DFT results

Within vdW-DF, Ga2In4Se5S (P3m1, No. 156) (pressure: 8 GPa) is found to have a me* of 0.11 m_0. Within HISS, C5H4N2O2 (P21/m) (at 2 GPa) is found to have a me* of 2.33 m_0. 4H-SiC (P6_3mc, No. 186) (sheared by +1.2% between the [1-100] and [0001] axes) was studied in GGA-PBEsol (remark: doubtful), where its me* equals 0.35 m_0. Experiment gives unstrained SiC (4H, P63mc) an electron mass of 0.4 m_e (per valley with 3 valleys, used for Richardson constant on (0001)). PbCO3 (Pmmn, No. 59) was studied in GGA-PBEsol, where its me* equals 1.73 m_0.